Relaxed structures from a DFT study of S on C's site at the C core of the basal 90° Shockley partial in SiC (P63mc)

They can include metastable forms and reference structures, such as a clean host or a free molecule. Learned potentials proposed many of the starting structures, and made any amorphous part.

The defect in the dipole's cell (C447SSi448), relaxed in r2SCAN:
896
Lattice="19.5304 -20.1947 -1.4829 17.7455 20.1947 1.5496 0 0 12.3107" pbc="T T T"
C 6.966 -2.983 -0.085
Si 5.265 -2.283 -0.067
C 19.097 -17.974 -0.009
Si 20.899 -17.354 -0.003
C 20.988 -15.46 0.014
C 15.688 -15.42 -0.003
Si 17.462 -14.799 0.007
Si 22.785 -14.842 0.022
C 17.5 -12.906 0.022
C 22.819 -12.935 0.038
Si 15.737 -12.269 0.018
Si 21.046 -12.293 0.033
C 10.431 -10.404 0.021
C 15.735 -10.389 0.03
C 21.054 -10.398 0.044
Si 13.962 -9.766 0.028
Si 19.274 -9.762 0.04
C 8.647 -7.945 0.005
C 13.938 -7.887 0.039
Si 10.415 -7.331 0.03
Si 15.696 -7.252 0.046
C 10.403 -5.478 0.045
C 31.799 -5.318 0.035
Si 6.916 -4.851 -0.033
Si 28.172 -4.578 0.039
C 33.713 -2.813 0.01
C 28.162 -2.603 0.005
Si 31.949 -2.149 -0.011
Si 26.398 -12.327 0.051
C 26.401 -10.406 0.056
Si 24.622 -9.757 0.054
C 19.251 -7.865 0.052
C 24.614 -7.839 0.064
C 29.967 -7.826 0.054
Si 21.023 -7.235 0.061
Si 26.396 -7.183 0.067
C 15.646 -5.369 0.062
C 20.97 -5.343 0.077
C 26.379 -5.261 0.08
Si 12.131 -4.785 0.051
Si 17.396 -4.726 0.07
Si 22.738 -4.697 0.088
C 12.076 -2.897 0.073
C 17.293 -2.835 0.087
C 22.626 -2.803 0.116
Si 10.314 -2.307 0.065
Si 15.504 -2.214 0.082
Si 20.801 -2.19 0.103
Si 26.224 -2.078 0.13
C 10.146 -0.412 0.13
C 15.325 -0.327 0.091
C 20.591 -0.306 0.121
Si 13.53 0.297 0.097
Si 18.789 0.322 0.101
Si 24.053 0.368 0.187
C 25.845 -0.221 0.298
C 29.61 -0.194 1.31
Si 4.604 0.313 1.264
C 7.714 -0.568 1.379
Si 31.397 0.389 1.436
Si 18.24 -17.334 1.529
C 18.329 -15.442 1.545
Si 14.833 -14.77 1.538
Si 7.766 -7.345 1.536
C 7.771 -5.489 1.518
C 4.368 -2.95 1.478
C 30.984 -2.759 1.54
Si 7.76 -2.392 1.48
Si 2.661 -2.237 1.488
Si 34.644 -2.187 1.543
Si 29.198 -2.051 1.506
C 2.833 -0.336 1.476
C 34.854 -0.293 1.508
Si 36.653 0.329 1.528
C 4.968 2.153 1.472
C 31.582 2.278 1.508
Si 6.889 2.657 1.475
Si 33.355 2.886 1.527
Si 28.168 3.026 1.528
C 6.861 4.612 1.513
C 28.183 4.875 1.543
Si 8.657 5.285 1.549
Si 29.951 5.459 1.544
C 8.647 7.217 1.549
C 12.211 9.786 1.549
Si 10.431 10.438 1.544
C 15.79 12.308 1.536
C 21.091 12.273 1.545
Si 17.572 12.924 1.537
Si 22.865 12.873 1.542
Si 12.234 12.974 1.532
C 22.891 14.744 1.523
C 17.621 14.816 1.522
Si 19.408 15.437 1.519
Si 14.081 15.483 1.515
C 19.518 17.334 1.501
Si 17.778 17.987 1.495
Si 20.113 -14.817 1.553
C 25.499 -12.97 1.581
C 14.857 -12.886 1.554
C 20.153 -12.918 1.568
Si 13.093 -12.26 1.552
Si 18.385 -12.283 1.564
Si 23.722 -12.311 1.578
C 13.086 -10.392 1.563
C 18.389 -10.394 1.576
C 23.729 -10.402 1.589
Si 11.312 -9.787 1.562
Si 16.614 -9.76 1.572
Si 21.946 -9.763 1.586
Si 27.292 -9.754 1.597
C 11.296 -7.921 1.569
C 16.587 -7.87 1.584
C 21.929 -7.858 1.598
C 27.292 -7.825 1.603
Si 13.049 -7.274 1.577
Si 18.352 -7.242 1.592
Si 23.706 -7.216 1.605
Si 29.074 -7.174 1.592
C 13.011 -5.397 1.591
C 18.297 -5.355 1.608
C 23.665 -5.316 1.622
C 29.084 -5.239 1.58
Si 9.522 -4.848 1.565
Si 14.752 -4.741 1.6
Si 20.056 -4.716 1.619
Si 30.912 -4.661 1.57
Si 25.443 -4.65 1.629
C 9.501 -2.984 1.582
C 14.662 -2.85 1.618
C 19.942 -2.823 1.639
Si 12.883 -2.237 1.615
Si 18.136 -2.201 1.631
C 12.7 -0.35 1.637
C 17.945 -0.315 1.642
Si 10.902 0.26 1.646
Si 16.139 0.314 1.64
C 10.603 2.156 1.587
C 15.963 2.208 1.616
C 21.261 2.228 1.631
C 26.434 2.392 1.635
Si 12.372 2.81 1.599
Si 17.723 2.84 1.617
Si 22.997 2.876 1.637
C 12.282 4.706 1.579
C 17.634 4.729 1.597
C 22.932 4.761 1.606
Si 14.056 5.351 1.584
Si 19.395 5.364 1.598
Si 24.672 5.434 1.594
C 14.011 7.254 1.569
C 19.349 7.256 1.58
C 24.65 7.303 1.577
C 29.957 7.329 1.56
Si 12.222 7.878 1.561
Si 17.568 7.879 1.574
Si 22.875 7.893 1.579
Si 28.184 7.932 1.562
C 17.55 9.768 1.558
C 22.857 9.764 1.565
Si 15.776 10.408 1.552
Si 21.087 10.389 1.56
Si 26.399 10.387 1.565
C 25.352 -2.749 1.665
Si 23.49 -2.16 1.66
C 23.227 -0.281 1.711
Si 21.43 0.336 1.666
Si 26.625 0.546 1.88
Si 28.826 0.553 2.813
C 6.957 -3.066 3.034
Si 5.232 -2.545 3.038
S 5.595 -0.401 3.027
C 32.22 -0.262 2.989
Si 8.24 0.203 2.959
Si 2.007 0.315 3.014
Si 34.015 0.35 3.04
C 7.84 2.089 3.035
C 2.236 2.2 3.02
C 29.009 2.399 3.046
Si 4.061 2.803 3.014
C 4.14 4.7 3.039
Si 5.954 5.296 3.042
C 16.867 17.357 3.039
C 19.095 -17.974 3.07
Si 20.896 -17.35 3.079
C 20.988 -15.458 3.091
C 15.689 -15.42 3.074
Si 17.464 -14.8 3.085
Si 22.784 -14.839 3.096
C 17.5 -12.906 3.1
C 22.82 -12.933 3.113
Si 15.737 -12.269 3.096
Si 21.046 -12.293 3.11
Si 26.395 -12.328 3.126
C 10.429 -10.403 3.097
C 15.735 -10.389 3.107
C 21.054 -10.397 3.121
C 26.4 -10.407 3.132
Si 13.961 -9.764 3.104
Si 19.274 -9.762 3.118
Si 24.621 -9.758 3.131
C 8.644 -7.938 3.084
C 13.937 -7.884 3.114
C 19.251 -7.865 3.13
C 24.614 -7.839 3.142
C 29.967 -7.827 3.131
Si 10.408 -7.317 3.1
Si 15.694 -7.25 3.123
Si 21.023 -7.235 3.138
Si 26.396 -7.184 3.144
C 10.388 -5.455 3.107
C 15.642 -5.366 3.139
C 31.799 -5.318 3.112
Si 6.92 -4.908 3.061
Si 12.12 -4.775 3.125
Si 17.392 -4.724 3.148
Si 28.172 -4.579 3.116
C 12.048 -2.886 3.142
C 33.715 -2.813 3.087
C 28.162 -2.604 3.082
Si 10.278 -2.292 3.126
Si 31.95 -2.149 3.066
C 34.199 2.24 3.064
Si 9.639 2.759 3.108
Si 30.766 2.949 3.053
C 9.575 4.664 3.101
C 14.959 4.718 3.13
C 20.29 4.737 3.142
C 25.553 4.835 3.134
C 30.814 4.823 3.078
Si 11.359 5.323 3.112
Si 16.729 5.356 3.132
Si 22.042 5.381 3.14
Si 27.306 5.473 3.092
C 11.329 7.237 3.1
C 16.683 7.254 3.114
C 22.003 7.266 3.12
C 27.3 7.334 3.099
Si 9.541 7.864 3.09
Si 14.897 7.878 3.108
Si 20.226 7.879 3.116
Si 25.525 7.918 3.112
C 9.539 9.786 3.083
C 14.884 9.776 3.093
C 20.206 9.761 3.101
C 25.514 9.779 3.106
Si 13.106 10.42 3.087
Si 18.434 10.396 3.095
Si 23.739 10.384 3.101
C 13.119 12.33 3.074
C 18.442 12.288 3.079
C 23.736 12.257 3.088
Si 14.91 12.943 3.073
Si 20.216 12.896 3.08
C 14.958 14.839 3.057
C 20.254 14.78 3.065
Si 22.03 15.361 3.052
Si 16.757 15.459 3.057
C 20.97 -5.343 3.155
C 26.379 -5.262 3.157
Si 22.738 -4.697 3.166
C 17.282 -2.832 3.166
C 22.626 -2.803 3.194
Si 15.486 -2.211 3.164
Si 20.8 -2.189 3.182
Si 26.224 -2.078 3.207
C 10.064 -0.406 3.157
C 15.281 -0.326 3.186
C 20.591 -0.305 3.2
Si 13.458 0.292 3.201
Si 18.788 0.323 3.181
C 13.277 2.186 3.158
C 18.623 2.216 3.16
C 23.876 2.259 3.182
Si 15.047 2.826 3.153
Si 20.372 2.851 3.165
Si 25.576 2.973 3.171
Si 24.055 0.368 3.264
C 25.846 -0.221 3.375
C 29.611 -0.194 4.387
C 7.668 -0.593 4.451
Si 31.398 0.389 4.513
Si 18.239 -17.332 4.61
C 23.661 -15.473 4.641
C 18.33 -15.441 4.623
Si 14.834 -14.77 4.615
Si 20.114 -14.815 4.633
C 14.857 -12.886 4.631
C 20.154 -12.917 4.646
Si 13.092 -12.259 4.629
Si 18.385 -12.282 4.642
C 13.085 -10.391 4.639
Si 11.31 -9.786 4.635
Si 16.613 -9.759 4.649
C 11.293 -7.918 4.638
Si 7.766 -7.349 4.626
C 7.77 -5.494 4.618
Si 9.521 -4.853 4.645
Si 30.912 -4.661 4.648
C 4.364 -2.934 4.609
C 30.984 -2.759 4.617
Si 7.765 -2.409 4.579
Si 2.649 -2.24 4.582
Si 34.642 -2.187 4.623
Si 29.198 -2.051 4.583
C 2.815 -0.334 4.575
C 34.85 -0.293 4.588
Si 36.645 0.33 4.613
C 4.928 2.176 4.571
C 31.583 2.278 4.585
Si 6.826 2.73 4.551
Si 33.356 2.886 4.604
Si 28.169 3.026 4.605
C 6.838 4.648 4.583
C 28.183 4.875 4.62
Si 8.646 5.283 4.63
Si 29.951 5.459 4.621
C 8.645 7.215 4.628
C 14.004 7.245 4.648
C 29.957 7.33 4.638
Si 12.215 7.87 4.641
Si 28.183 7.933 4.639
C 12.209 9.782 4.628
C 17.549 9.767 4.636
C 22.857 9.764 4.643
Si 10.43 10.437 4.622
Si 15.775 10.406 4.63
Si 21.085 10.385 4.638
Si 26.399 10.391 4.643
C 15.789 12.307 4.615
C 21.086 12.268 4.624
Si 17.57 12.923 4.615
Si 22.858 12.863 4.626
Si 12.234 12.974 4.61
C 22.879 14.735 4.614
C 17.62 14.816 4.601
Si 19.406 15.432 4.602
Si 14.082 15.483 4.593
C 19.513 17.334 4.587
Si 17.772 17.987 4.578
C 17.957 19.884 4.56
C 25.496 -12.959 4.661
Si 23.718 -12.307 4.657
C 18.389 -10.394 4.653
C 23.727 -10.4 4.666
Si 21.944 -9.761 4.664
Si 27.291 -9.756 4.675
C 16.587 -7.87 4.66
C 21.928 -7.857 4.675
C 27.292 -7.826 4.68
Si 13.046 -7.274 4.65
Si 18.352 -7.242 4.669
Si 23.706 -7.216 4.683
Si 29.073 -7.174 4.669
C 13.004 -5.397 4.663
C 18.295 -5.354 4.685
C 23.665 -5.316 4.7
C 29.084 -5.239 4.657
Si 14.744 -4.739 4.676
Si 20.055 -4.716 4.696
Si 25.443 -4.65 4.706
C 9.506 -2.985 4.667
C 14.639 -2.846 4.695
C 19.94 -2.823 4.716
C 25.352 -2.749 4.742
Si 12.847 -2.241 4.697
Si 18.132 -2.2 4.707
Si 23.491 -2.16 4.738
C 17.938 -0.314 4.718
Si 4.547 0.343 4.731
Si 16.126 0.313 4.718
Si 21.433 0.337 4.742
C 10.535 2.121 4.691
C 15.961 2.206 4.695
C 21.263 2.228 4.708
C 26.435 2.392 4.713
Si 12.333 2.782 4.69
Si 17.721 2.839 4.694
Si 22.998 2.876 4.714
C 12.26 4.684 4.66
C 17.632 4.727 4.675
C 22.933 4.761 4.683
Si 14.041 5.338 4.664
Si 19.394 5.364 4.676
Si 24.672 5.434 4.671
C 19.348 7.255 4.658
C 24.65 7.304 4.654
Si 17.567 7.877 4.652
Si 22.875 7.893 4.656
C 12.564 -0.362 4.757
C 23.229 -0.281 4.788
Si 10.676 0.22 4.794
Si 26.625 0.547 4.957
Si 28.827 0.553 5.89
Si 7.253 0.218 5.997
Si 6.905 -4.874 6.15
C 6.946 -3.016 6.128
Si 5.266 -2.285 6.136
Si 31.948 -2.149 6.144
C 5.436 -0.377 6.146
C 32.218 -0.261 6.067
Si 1.99 0.315 6.124
Si 34.012 0.351 6.12
C 7.655 2.094 6.108
C 2.229 2.205 6.106
C 34.199 2.241 6.143
C 29.009 2.399 6.123
Si 4.048 2.837 6.123
Si 30.766 2.949 6.13
Si 5.943 5.317 6.128
C 14.957 14.838 6.135
C 20.254 14.783 6.148
Si 16.755 15.458 6.137
C 16.864 17.357 6.12
C 19.093 -17.971 6.151
Si 20.895 -17.346 6.167
C 20.986 -15.454 6.173
C 15.689 -15.42 6.152
Si 17.463 -14.799 6.163
Si 22.783 -14.832 6.186
C 17.5 -12.905 6.177
C 22.82 -12.929 6.195
Si 15.737 -12.269 6.173
Si 21.045 -12.291 6.189
Si 26.394 -12.327 6.209
C 10.431 -10.404 6.173
C 15.735 -10.389 6.184
C 21.054 -10.396 6.199
C 26.4 -10.407 6.212
Si 13.961 -9.765 6.18
Si 19.273 -9.761 6.195
Si 24.62 -9.757 6.209
C 8.645 -7.947 6.166
C 13.936 -7.885 6.188
C 19.25 -7.865 6.207
C 24.614 -7.839 6.22
C 29.967 -7.827 6.209
Si 10.41 -7.328 6.176
Si 15.693 -7.25 6.199
Si 21.023 -7.235 6.215
Si 26.396 -7.184 6.222
C 10.392 -5.471 6.183
C 15.64 -5.367 6.213
C 20.97 -5.343 6.231
C 26.38 -5.262 6.235
C 31.799 -5.318 6.19
Si 12.124 -4.792 6.207
Si 17.391 -4.724 6.224
Si 22.739 -4.697 6.243
Si 28.172 -4.579 6.194
C 12.055 -2.907 6.232
C 17.278 -2.832 6.24
C 33.713 -2.813 6.165
C 28.163 -2.604 6.16
Si 15.48 -2.212 6.236
C 13.268 2.178 6.232
C 18.626 2.216 6.235
Si 9.549 2.678 6.201
Si 15.041 2.821 6.227
Si 20.374 2.851 6.241
Si 25.576 2.973 6.249
C 9.535 4.619 6.184
C 14.954 4.713 6.207
C 20.29 4.737 6.219
C 25.554 4.835 6.212
C 30.814 4.823 6.155
Si 11.333 5.296 6.192
Si 16.726 5.354 6.209
Si 22.043 5.381 6.217
Si 27.307 5.473 6.169
C 11.318 7.221 6.178
C 16.681 7.252 6.192
C 22.004 7.266 6.198
C 27.3 7.334 6.176
Si 9.537 7.862 6.168
Si 14.894 7.874 6.185
Si 20.226 7.878 6.194
Si 25.525 7.917 6.189
C 9.538 9.785 6.16
C 14.883 9.773 6.171
C 20.206 9.76 6.179
C 25.514 9.778 6.183
Si 13.105 10.418 6.165
Si 18.435 10.396 6.173
Si 23.739 10.382 6.181
C 13.119 12.329 6.152
C 18.442 12.289 6.158
C 23.736 12.254 6.169
Si 14.909 12.942 6.151
Si 20.216 12.897 6.16
Si 22.029 15.363 6.166
C 22.626 -2.803 6.27
Si 10.281 -2.367 6.254
Si 20.801 -2.189 6.257
Si 26.225 -2.078 6.285
C 15.263 -0.327 6.254
C 20.593 -0.305 6.274
Si 13.426 0.284 6.278
Si 18.792 0.323 6.253
Si 24.055 0.368 6.342
C 23.876 2.259 6.26
C 9.844 -0.54 6.498
C 25.847 -0.221 6.453
C 8.235 -0.557 7.305
C 29.609 -0.194 7.465
Si 7.86 -2.391 7.619
Si 31.396 0.389 7.591
Si 6.774 2.77 7.647
C 17.947 19.884 7.645
Si 18.237 -17.331 7.689
C 23.664 -15.481 7.726
C 18.328 -15.44 7.701
Si 14.834 -14.77 7.693
Si 20.112 -14.814 7.712
C 25.496 -12.961 7.748
C 14.858 -12.887 7.709
C 20.153 -12.915 7.725
Si 13.093 -12.26 7.707
Si 18.384 -12.282 7.72
Si 23.719 -12.306 7.739
C 13.087 -10.392 7.717
C 18.388 -10.393 7.731
C 23.728 -10.399 7.745
Si 11.312 -9.79 7.713
Si 16.613 -9.759 7.727
Si 21.944 -9.761 7.742
C 11.295 -7.924 7.716
C 16.586 -7.87 7.737
Si 7.763 -7.351 7.702
Si 13.049 -7.282 7.728
Si 18.351 -7.242 7.746
Si 29.073 -7.174 7.747
C 7.769 -5.498 7.689
C 13.011 -5.409 7.741
C 29.083 -5.239 7.735
Si 9.53 -4.9 7.736
Si 30.911 -4.661 7.726
C 4.385 -2.898 7.665
C 30.984 -2.759 7.695
Si 2.664 -2.228 7.662
Si 34.64 -2.187 7.701
Si 29.197 -2.051 7.661
C 2.851 -0.329 7.652
C 34.844 -0.292 7.667
Si 4.662 0.289 7.679
Si 36.639 0.332 7.696
C 4.921 2.179 7.655
C 31.582 2.278 7.663
Si 33.355 2.886 7.682
Si 28.169 3.026 7.683
C 6.825 4.672 7.674
C 12.254 4.677 7.736
C 28.183 4.875 7.698
Si 8.637 5.283 7.711
Si 14.038 5.335 7.739
Si 24.673 5.433 7.749
Si 29.952 5.459 7.698
C 8.644 7.215 7.706
C 14.001 7.243 7.725
C 19.348 7.256 7.735
C 24.65 7.303 7.732
C 29.957 7.329 7.715
Si 12.212 7.866 7.716
Si 17.567 7.878 7.729
Si 22.875 7.892 7.734
Si 28.184 7.932 7.716
C 12.208 9.779 7.703
C 17.55 9.768 7.714
C 22.857 9.763 7.721
Si 10.429 10.436 7.699
Si 15.775 10.406 7.707
Si 21.086 10.387 7.716
Si 26.399 10.386 7.722
C 15.789 12.307 7.692
C 21.088 12.27 7.702
Si 17.571 12.924 7.694
Si 22.861 12.865 7.708
Si 12.233 12.974 7.688
C 22.883 14.734 7.699
C 17.619 14.816 7.68
Si 19.404 15.436 7.686
Si 14.081 15.483 7.671
C 19.509 17.335 7.672
Si 17.768 17.987 7.662
Si 27.291 -9.755 7.753
C 21.928 -7.857 7.753
C 27.292 -7.825 7.758
Si 23.706 -7.216 7.761
C 18.295 -5.355 7.76
C 23.665 -5.316 7.777
Si 14.748 -4.743 7.754
Si 20.056 -4.716 7.772
Si 25.443 -4.65 7.784
C 9.542 -3.069 7.777
C 14.65 -2.851 7.772
C 19.942 -2.823 7.791
C 25.352 -2.749 7.82
Si 12.863 -2.25 7.779
Si 18.135 -2.201 7.779
Si 23.491 -2.16 7.815
C 12.584 -0.367 7.839
C 17.946 -0.315 7.786
Si 16.14 0.313 7.778
Si 21.433 0.337 7.819
C 10.528 2.091 7.762
C 15.967 2.206 7.763
C 21.264 2.228 7.785
C 26.435 2.392 7.791
Si 12.327 2.774 7.759
Si 17.725 2.839 7.768
Si 22.999 2.876 7.791
C 17.633 4.728 7.751
C 22.933 4.761 7.76
Si 19.395 5.364 7.753
C 23.23 -0.281 7.865
Si 10.697 0.188 7.946
Si 26.625 0.546 8.036
Si 7.494 0.21 8.977
Si 28.826 0.553 8.968
C 5.604 -0.376 9.127
C 32.216 -0.261 9.145
C 19.094 -17.972 9.228
Si 20.897 -17.349 9.238
C 15.688 -15.42 9.23
Si 17.462 -14.799 9.241
C 8.646 -7.949 9.241
Si 6.922 -4.852 9.215
C 6.991 -2.977 9.173
C 33.711 -2.813 9.244
C 28.162 -2.603 9.238
Si 5.305 -2.269 9.184
Si 31.947 -2.149 9.223
Si 2.014 0.315 9.181
Si 34.009 0.351 9.198
C 7.708 2.099 9.153
C 2.233 2.208 9.186
C 34.197 2.241 9.221
C 29.009 2.399 9.201
Si 4.062 2.816 9.203
Si 30.766 2.949 9.208
C 30.814 4.823 9.233
Si 5.945 5.311 9.224
Si 27.307 5.473 9.247
Si 9.538 7.864 9.245
C 9.539 9.787 9.238
C 14.884 9.775 9.246
Si 13.105 10.418 9.24
C 23.736 12.25 9.246
C 13.118 12.329 9.228
C 18.446 12.293 9.235
Si 14.909 12.942 9.228
Si 20.222 12.906 9.238
C 14.956 14.838 9.213
C 20.264 14.793 9.225
Si 22.042 15.402 9.231
Si 16.754 15.459 9.216
C 16.86 17.356 9.2
C 20.986 -15.455 9.251
Si 22.783 -14.834 9.261
C 17.5 -12.905 9.255
C 22.819 -12.93 9.273
Si 15.737 -12.269 9.251
Si 21.045 -12.291 9.267
Si 26.397 -12.326 9.289
C 10.432 -10.404 9.252
C 15.735 -10.39 9.263
C 21.054 -10.396 9.277
C 26.401 -10.406 9.29
Si 13.962 -9.767 9.259
Si 19.273 -9.761 9.273
Si 24.621 -9.757 9.288
C 13.937 -7.887 9.269
C 19.25 -7.865 9.284
C 24.614 -7.838 9.297
C 29.967 -7.826 9.287
Si 10.416 -7.341 9.26
Si 15.694 -7.252 9.277
Si 21.023 -7.235 9.293
Si 26.396 -7.183 9.3
C 10.405 -5.492 9.273
C 15.644 -5.369 9.291
C 20.97 -5.343 9.309
C 26.379 -5.261 9.313
C 31.798 -5.318 9.268
Si 12.138 -4.808 9.287
Si 17.395 -4.726 9.301
Si 22.739 -4.697 9.321
Si 28.172 -4.578 9.272
C 12.092 -2.929 9.314
C 17.289 -2.835 9.316
C 22.626 -2.803 9.348
Si 10.329 -2.402 9.338
Si 15.497 -2.215 9.31
Si 20.801 -2.19 9.334
C 15.31 -0.328 9.315
Si 13.503 0.29 9.323
Si 18.793 0.322 9.328
C 13.29 2.184 9.292
C 18.626 2.215 9.311
C 23.875 2.259 9.338
Si 9.582 2.701 9.267
Si 15.055 2.828 9.296
Si 20.374 2.85 9.318
Si 25.576 2.973 9.327
C 9.547 4.632 9.258
C 14.961 4.719 9.281
C 20.291 4.737 9.296
C 25.553 4.835 9.289
Si 11.341 5.305 9.268
Si 16.73 5.357 9.284
Si 22.043 5.381 9.295
C 11.321 7.226 9.256
C 16.683 7.254 9.269
C 22.004 7.266 9.275
C 27.301 7.334 9.254
Si 14.896 7.877 9.26
Si 20.227 7.88 9.272
Si 25.525 7.915 9.267
C 20.207 9.762 9.257
C 25.514 9.775 9.262
Si 18.436 10.398 9.25
Si 23.739 10.38 9.259
Si 26.224 -2.078 9.363
C 20.594 -0.306 9.35
Si 24.054 0.368 9.42
C 25.846 -0.221 9.531
C 9.96 -0.572 9.594
C 8.42 -0.557 10.331
C 29.609 -0.194 10.543
C 4.391 -2.912 10.709
Si 7.882 -2.373 10.687
Si 2.679 -2.225 10.717
Si 29.197 -2.051 10.739
C 2.887 -0.331 10.684
C 34.847 -0.292 10.743
Si 4.766 0.259 10.696
Si 31.396 0.389 10.67
C 4.97 2.158 10.727
C 31.581 2.278 10.741
Si 6.844 2.701 10.734
Si 14.08 15.483 10.748
C 19.508 17.334 10.743
Si 17.772 17.99 10.735
C 17.954 19.887 10.716
Si 18.237 -17.332 10.764
C 18.327 -15.441 10.779
Si 14.833 -14.77 10.771
Si 20.111 -14.815 10.788
C 25.5 -12.971 10.823
C 14.858 -12.887 10.787
C 20.152 -12.917 10.802
Si 13.093 -12.261 10.785
Si 18.384 -12.282 10.798
Si 23.722 -12.311 10.815
C 13.088 -10.393 10.796
C 18.389 -10.394 10.809
C 23.729 -10.402 10.823
Si 11.313 -9.791 10.795
Si 16.613 -9.76 10.805
Si 21.945 -9.763 10.819
Si 27.292 -9.753 10.831
C 11.298 -7.927 10.802
C 16.587 -7.87 10.816
C 21.928 -7.858 10.831
C 27.292 -7.824 10.836
Si 7.764 -7.347 10.773
Si 13.051 -7.282 10.811
Si 18.352 -7.242 10.825
Si 23.706 -7.216 10.838
Si 29.074 -7.173 10.825
C 7.773 -5.493 10.759
C 13.017 -5.408 10.827
C 18.297 -5.355 10.839
C 29.084 -5.239 10.813
Si 9.536 -4.897 10.816
Si 14.756 -4.746 10.834
Si 30.911 -4.661 10.804
C 30.983 -2.759 10.773
Si 34.641 -2.187 10.778
Si 36.644 0.331 10.765
C 10.596 2.123 10.807
C 15.969 2.208 10.841
Si 12.367 2.802 10.821
Si 17.726 2.84 10.845
Si 33.354 2.886 10.76
Si 28.168 3.026 10.761
C 6.851 4.637 10.759
C 12.276 4.698 10.81
C 17.635 4.729 10.828
C 22.932 4.76 10.838
C 28.183 4.875 10.776
Si 8.65 5.287 10.787
Si 14.052 5.347 10.814
Si 19.396 5.365 10.83
Si 24.672 5.433 10.827
Si 29.952 5.459 10.776
C 8.646 7.218 10.783
C 14.009 7.251 10.802
C 19.349 7.256 10.812
C 24.65 7.303 10.81
C 29.958 7.329 10.793
Si 12.218 7.874 10.792
Si 17.569 7.88 10.806
Si 22.875 7.892 10.812
Si 28.185 7.931 10.794
C 12.21 9.784 10.78
C 17.551 9.769 10.791
C 22.857 9.762 10.799
Si 10.43 10.438 10.776
Si 15.776 10.408 10.783
Si 21.088 10.39 10.793
Si 26.399 10.385 10.799
C 15.79 12.308 10.769
C 21.093 12.275 10.778
Si 17.572 12.925 10.771
Si 22.866 12.877 10.779
Si 12.233 12.974 10.765
C 22.897 14.749 10.764
C 17.621 14.816 10.756
Si 19.407 15.439 10.759
C 23.665 -5.316 10.855
Si 20.057 -4.717 10.85
Si 25.443 -4.65 10.862
C 9.553 -3.072 10.851
C 14.672 -2.856 10.851
C 19.944 -2.824 10.87
C 25.352 -2.749 10.898
Si 12.897 -2.25 10.851
Si 18.139 -2.202 10.859
Si 23.49 -2.16 10.893
C 12.724 -0.36 10.869
C 17.953 -0.316 10.865
C 23.227 -0.281 10.944
Si 10.933 0.226 10.928
Si 16.152 0.314 10.856
Si 21.43 0.336 10.897
C 21.262 2.228 10.864
C 26.434 2.392 10.868
Si 22.997 2.876 10.87
Si 26.624 0.546 11.113
Si 28.826 0.553 12.047
Si 8.325 0.178 12.138
C 5.421 -0.468 12.211
C 32.218 -0.261 12.223
Si 2.025 0.306 12.221
C 7.87 2.068 12.237
Si 4.077 2.818 12.248
Si 34.013 0.351 12.275
C 2.245 2.2 12.254
C 34.197 2.241 12.299
C 29.008 2.399 12.279
Si 9.662 2.757 12.331
Si 30.765 2.949 12.286
C 4.14 4.71 12.277
C 9.582 4.665 12.33
C 30.814 4.823 12.311
Si 5.958 5.294 12.294
Si 11.364 5.327 12.344
Si 27.307 5.473 12.325
C 11.331 7.24 12.333
C 16.685 7.256 12.346
C 27.301 7.334 12.332
Si 9.542 7.866 12.322
Si 14.9 7.881 12.339
Si 20.227 7.88 12.349
Si 25.525 7.916 12.345
C 9.54 9.788 12.316
C 14.885 9.777 12.325
C 20.207 9.762 12.334
C 25.514 9.775 12.339
Si 13.106 10.421 12.318
Si 18.436 10.399 12.328
Si 23.739 10.382 12.335
C 13.119 12.33 12.306
C 18.447 12.292 12.312
C 23.737 12.253 12.32
Si 14.909 12.943 12.305
Si 20.222 12.906 12.313
C 14.957 14.838 12.29
C 20.265 14.791 12.297
Si 22.044 15.402 12.29
Si 16.755 15.459 12.291
C 16.862 17.356 12.274
C 13.297 2.191 12.374
C 18.623 2.215 12.392
C 23.875 2.259 12.415
Si 15.06 2.832 12.377
Si 20.372 2.85 12.397
Si 25.575 2.973 12.405
C 14.966 4.723 12.359
C 20.29 4.736 12.374
C 25.553 4.835 12.367
Si 16.734 5.359 12.362
Si 22.042 5.38 12.373
C 22.004 7.266 12.354
C 17.964 19.884 13.782
